Simulation summary

* α-cristobalite SiO$_{2}$(101) surface with 4.9 single silanol groups per nm², C atom (in a molecule with no bond to the surface; bonded to 2 H, N and C; one of 4 alike) of intact adsorbed Hf(NEtMe)4, at a coverage of 0.61/nm²: r²SCAN on r²SCAN+rVV10 geometries (remark: at best metastable, as a reacted form is lower) Bader charge of C (ground state) 0.42 e, Bader charge of C (with the core hole, counting its charge) -0.73 e, adsorbate's gain of Bader electrons with the core hole (which overstates the charge transfer) 0.04, range of the initial-state C 1s shifts over the like atoms (highest less lowest) 0.54 eV
* gas-phase dissociative ionization e⁻ + AlMe(OH) → AlMe⁺ + OH + 2 e⁻: r²SCAN-D4//ωB97X-D3(BJ) (remark: not checked against measurements) thermochemical threshold energy at 0 K 11.74 eV